- natisite-type Na2TiGeO5, conduction electrons: HSE06+SOC Seebeck coefficient α for a doping density of 1e+18/cm³ at 900 K -831 uV/K, Seebeck coefficient α for a doping density of 1e+19/cm³ at 900 K -633 uV/K, Seebeck coefficient α for a doping density of 1e+20/cm³ at 900 K -435 uV/K, Seebeck coefficient α for a doping density of 1e+21/cm³ at 900 K -238 uV/K
- Ti2TlC MAX phase, hole carriers: r2SCAN+SOC (remark: The undoped crystal's own electrons and holes change the coefficient by 10 μV/K or more up to 10²¹ per cm³ at 300 K, up to 10²¹ at 600 K and up to 10²¹ at 900 K, and the second set's often at heavier doping and lower temperature too. Those values hang on the overlap, and on giving electrons and holes the same relaxation time. r2SCAN can close a real gap. HSE06 gives these bands no gap) Seebeck coefficient α for a doping density of 1e+18/cm³ at 900 K 29 uV/K, Seebeck coefficient α for a doping density of 1e+19/cm³ at 900 K 29 uV/K, Seebeck coefficient α for a doping density of 1e+20/cm³ at 900 K 29 uV/K, Seebeck coefficient α for a doping density of 1e+21/cm³ at 900 K 29 uV/K
- YAgSe2 [P-421m], conduction electrons: HSE06+SOC Seebeck coefficient α for a doping density of 1e+18/cm³ at 900 K -576 uV/K, Seebeck coefficient α for a doping density of 1e+19/cm³ at 900 K -381 uV/K, Seebeck coefficient α for a doping density of 1e+20/cm³ at 900 K -218 uV/K, Seebeck coefficient α for a doping density of 1e+21/cm³ at 900 K -129 uV/K
- CoSbS [Pbca], electrons: r2SCAN+SOC (remark: The undoped crystal's own electrons and holes change the coefficient by 10 μV/K or more up to 10¹⁸ per cm³ at 600 K and up to 10²⁰ at 900 K, and the second set's often at heavier doping and lower temperature too. Those values hang on the gap, and on giving electrons and holes the same relaxation time. r2SCAN usually makes a gap too narrow. HSE06 gives these bands a gap of 1.32 eV) Seebeck coefficient α for a doping density of 1e+18/cm³ at 900 K -68 uV/K, Seebeck coefficient α for a doping density of 1e+19/cm³ at 900 K -207 uV/K, Seebeck coefficient α for a doping density of 1e+20/cm³ at 900 K -372 uV/K, Seebeck coefficient α for a doping density of 1e+21/cm³ at 900 K -204 uV/K
- CdPdF6 [R-3], conduction electrons: r2SCAN+SOC Seebeck coefficient α for a doping density of 1e+18/cm³ at 900 K -857 uV/K, Seebeck coefficient α for a doping density of 1e+19/cm³ at 900 K -658 uV/K, Seebeck coefficient α for a doping density of 1e+20/cm³ at 900 K -460 uV/K, Seebeck coefficient α for a doping density of 1e+21/cm³ at 900 K -261 uV/K
- SrCuScSeS2 [Cmcm], electrons: HSE06+SOC Seebeck coefficient α for a doping density of 1e+18/cm³ at 900 K -621 uV/K, Seebeck coefficient α for a doping density of 1e+19/cm³ at 900 K -424 uV/K, Seebeck coefficient α for a doping density of 1e+20/cm³ at 900 K -233 uV/K, Seebeck coefficient α for a doping density of 1e+21/cm³ at 900 K -88 uV/K
- BaSnSi2O6 [Cmcm], conduction electrons: HSE06+SOC Seebeck coefficient α for a doping density of 1e+18/cm³ at 900 K -679 uV/K, Seebeck coefficient α for a doping density of 1e+19/cm³ at 900 K -481 uV/K, Seebeck coefficient α for a doping density of 1e+20/cm³ at 900 K -287 uV/K, Seebeck coefficient α for a doping density of 1e+21/cm³ at 900 K -116 uV/K
- Ba2SrBi2 [Cmc21], holes: r2SCAN+SOC (remark: The undoped crystal's own electrons and holes change the coefficient by 10 μV/K or more up to 10¹⁹ per cm³ at 900 K, and the second set's often at heavier doping and lower temperature too. Those values hang on the gap, and on giving electrons and holes the same relaxation time. r2SCAN usually makes a gap too narrow. HSE06 gives these bands a gap of 0.88 eV) Seebeck coefficient α for a doping density of 1e+18/cm³ at 900 K 51 uV/K, Seebeck coefficient α for a doping density of 1e+19/cm³ at 900 K 413 uV/K, Seebeck coefficient α for a doping density of 1e+20/cm³ at 900 K 240 uV/K, Seebeck coefficient α for a doping density of 1e+21/cm³ at 900 K 89 uV/K
- K2PdBr4 [P4/mmm], hole carriers: r2SCAN+SOC (remark: The undoped crystal's own electrons and holes change the coefficient by 10 μV/K or more up to 10¹⁸ per cm³ at 900 K, and the second set's often at heavier doping and lower temperature too. Those values hang on the gap, and on giving electrons and holes the same relaxation time. r2SCAN usually makes a gap too narrow. HSE06 gives these bands a gap of 2.42 eV) Seebeck coefficient α for a doping density of 1e+18/cm³ at 900 K 513 uV/K, Seebeck coefficient α for a doping density of 1e+19/cm³ at 900 K 608 uV/K, Seebeck coefficient α for a doping density of 1e+20/cm³ at 900 K 414 uV/K, Seebeck coefficient α for a doping density of 1e+21/cm³ at 900 K 215 uV/K
- GeAsSe [Pnna], conduction electrons: HSE06+SOC Seebeck coefficient α for a doping density of 1e+18/cm³ at 900 K -696 uV/K, Seebeck coefficient α for a doping density of 1e+19/cm³ at 900 K -498 uV/K, Seebeck coefficient α for a doping density of 1e+20/cm³ at 900 K -302 uV/K, Seebeck coefficient α for a doping density of 1e+21/cm³ at 900 K -116 uV/K
- SrZnCl4 [I41/a], hole carriers: HSE06+SOC Seebeck coefficient α for a doping density of 1e+18/cm³ at 900 K 810 uV/K, Seebeck coefficient α for a doping density of 1e+19/cm³ at 900 K 612 uV/K, Seebeck coefficient α for a doping density of 1e+20/cm³ at 900 K 414 uV/K, Seebeck coefficient α for a doping density of 1e+21/cm³ at 900 K 217 uV/K
- Al2CS [P-4m2], conduction electrons: HSE06+SOC Seebeck coefficient α for a doping density of 1e+18/cm³ at 900 K -468 uV/K, Seebeck coefficient α for a doping density of 1e+19/cm³ at 900 K -274 uV/K, Seebeck coefficient α for a doping density of 1e+20/cm³ at 900 K -108 uV/K
- ordered Sn0.5Ge0.5S [Pmc21], conduction electrons: HSE06+SOC Seebeck coefficient α for a doping density of 1e+18/cm³ at 900 K -628 uV/K, Seebeck coefficient α for a doping density of 1e+19/cm³ at 900 K -432 uV/K, Seebeck coefficient α for a doping density of 1e+20/cm³ at 900 K -242 uV/K, Seebeck coefficient α for a doping density of 1e+21/cm³ at 900 K -107 uV/K
- Ag2HgSnSe2S2 [Fmm2], hole carriers: r2SCAN+SOC (remark: The undoped crystal's own electrons and holes change the coefficient by 10 μV/K or more up to 10¹⁹ per cm³ at 300 K, up to 10²⁰ at 600 K and up to 10²⁰ at 900 K, and the second set's often at heavier doping and lower temperature too. Those values, of which some even have their sign reversed, hang on the gap, and on giving electrons and holes the same relaxation time. r2SCAN usually makes a gap too narrow. HSE06 gives these bands a gap of 0.59 eV) Seebeck coefficient α for a doping density of 1e+18/cm³ at 900 K -47 uV/K, Seebeck coefficient α for a doping density of 1e+19/cm³ at 900 K -6 uV/K, Seebeck coefficient α for a doping density of 1e+20/cm³ at 900 K 236 uV/K, Seebeck coefficient α for a doping density of 1e+21/cm³ at 900 K 164 uV/K
- C10H16O10Zn [P-1], conduction electrons: r2SCAN+SOC Seebeck coefficient α for a doping density of 1e+18/cm³ at 900 K -732 uV/K, Seebeck coefficient α for a doping density of 1e+19/cm³ at 900 K -533 uV/K, Seebeck coefficient α for a doping density of 1e+20/cm³ at 900 K -334 uV/K, Seebeck coefficient α for a doping density of 1e+21/cm³ at 900 K -130 uV/K
- Sr3Ga2P4 [C2/c], holes: r2SCAN+SOC Seebeck coefficient α for a doping density of 1e+18/cm³ at 900 K 572 uV/K, Seebeck coefficient α for a doping density of 1e+19/cm³ at 900 K 376 uV/K, Seebeck coefficient α for a doping density of 1e+20/cm³ at 900 K 195 uV/K, Seebeck coefficient α for a doping density of 1e+21/cm³ at 900 K 83 uV/K
- BaAu2Se2 [I41/amd], hole carriers: r2SCAN+SOC Seebeck coefficient α for a doping density of 1e+18/cm³ at 900 K 701 uV/K, Seebeck coefficient α for a doping density of 1e+19/cm³ at 900 K 503 uV/K, Seebeck coefficient α for a doping density of 1e+20/cm³ at 900 K 307 uV/K, Seebeck coefficient α for a doping density of 1e+21/cm³ at 900 K 124 uV/K
- Sc2HfS5 [Cmcm], hole carriers: r2SCAN+SOC Seebeck coefficient α for a doping density of 1e+18/cm³ at 900 K 626 uV/K, Seebeck coefficient α for a doping density of 1e+19/cm³ at 900 K 428 uV/K, Seebeck coefficient α for a doping density of 1e+20/cm³ at 900 K 238 uV/K, Seebeck coefficient α for a doping density of 1e+21/cm³ at 900 K 87 uV/K
- Ta2NbO7F [Cmmm], hole carriers: r2SCAN+SOC Seebeck coefficient α for a doping density of 1e+18/cm³ at 900 K 803 uV/K, Seebeck coefficient α for a doping density of 1e+19/cm³ at 900 K 604 uV/K, Seebeck coefficient α for a doping density of 1e+20/cm³ at 900 K 406 uV/K, Seebeck coefficient α for a doping density of 1e+21/cm³ at 900 K 212 uV/K
- BaSr2ZrO5 [Immm], holes: HSE06+SOC Seebeck coefficient α for a doping density of 1e+18/cm³ at 900 K 841 uV/K, Seebeck coefficient α for a doping density of 1e+19/cm³ at 900 K 643 uV/K, Seebeck coefficient α for a doping density of 1e+20/cm³ at 900 K 444 uV/K, Seebeck coefficient α for a doping density of 1e+21/cm³ at 900 K 246 uV/K
- CsPdCl3 [Ibam], hole carriers: HSE06+SOC (remark: The holes are so heavy that they may hop rather than move in bands, which the calculation assumes) Seebeck coefficient α for a doping density of 1e+18/cm³ at 900 K 812 uV/K, Seebeck coefficient α for a doping density of 1e+19/cm³ at 900 K 614 uV/K, Seebeck coefficient α for a doping density of 1e+20/cm³ at 900 K 416 uV/K, Seebeck coefficient α for a doping density of 1e+21/cm³ at 900 K 219 uV/K
- PrAgSn [P63mc], hole carriers: r2SCAN+SOC (remark: The undoped crystal's own electrons and holes change the coefficient by 10 μV/K or more up to 10²⁰ per cm³ at 300 K, up to 10²⁰ at 600 K and up to 10²⁰ at 900 K, and the second set's often at heavier doping and lower temperature too. Those values, of which some even have their sign reversed, hang on the overlap, and on giving electrons and holes the same relaxation time. r2SCAN can close a real gap. In the DFT code and without spin-orbit coupling, HSE06 gives these bands no gap) Seebeck coefficient α for a doping density of 1e+18/cm³ at 900 K -31 uV/K, Seebeck coefficient α for a doping density of 1e+19/cm³ at 900 K -31 uV/K, Seebeck coefficient α for a doping density of 1e+20/cm³ at 900 K -25 uV/K, Seebeck coefficient α for a doping density of 1e+21/cm³ at 900 K 44 uV/K
- RuSi4P4 [P1], electrons: HSE06+SOC Seebeck coefficient α for a doping density of 1e+18/cm³ at 900 K -696 uV/K, Seebeck coefficient α for a doping density of 1e+19/cm³ at 900 K -498 uV/K, Seebeck coefficient α for a doping density of 1e+20/cm³ at 900 K -307 uV/K, Seebeck coefficient α for a doping density of 1e+21/cm³ at 900 K -148 uV/K
- Ga2TeS4 [I4/m], conduction electrons: HSE06+SOC Seebeck coefficient α for a doping density of 1e+18/cm³ at 900 K -723 uV/K, Seebeck coefficient α for a doping density of 1e+19/cm³ at 900 K -525 uV/K, Seebeck coefficient α for a doping density of 1e+20/cm³ at 900 K -329 uV/K, Seebeck coefficient α for a doping density of 1e+21/cm³ at 900 K -144 uV/K